DFT-r2SCAN run on Sc3MgO in Cm finished: d ln M/d ln V = -0.49, K = 73.5 GPa
DFT-r2SCAN run on hexagonal Mn5Si3 in P63/mcm finished: d ln M/d ln V = 0.75, K = 149 GPa
DFT-r2SCAN run on La5Al2Sb in I4/mcm finished: d ln M/d ln V = 2.19, K = 44.5 GPa
DFT-r2SCAN run on ScZrCo4 in F-43m finished: d ln M/d ln V = 1.66, K = 153 GPa